Computed values

r²SCAN ΔSCF on r²SCAN+rVV10 geometries predicts that a Hf atom (in C3H8HfN; bonded to N, and to 3 O of the surface) of the adsorbed product of the step O-H* + (O)2Hf(NEtMe)2* → (O)3Hf(NEtMe)* + HNEtMe (earlier: Hf(NEtMe)4 binds at O-H and loses NEtMe as HNEtMe, then the grafted group loses NEtMe as HNEtMe to another O-H) on hydroxylated ($\bar{1}$11) surface of monoclinic HfO$_{2}$ with 2.3 terminal and 2.3 bridging OH groups per nm² (coverage 0.76 per nm²) (remark: its lab check passed, but had no case like this; its calibration, in a metal, may not carry over; the product may have lower forms; less sure for a transition metal in a compound) has a core-level Hf 4f7/2 binding energy (from the vacuum level of the adsorbate-free surface, calibrated to one measured line) of 20.86 eV.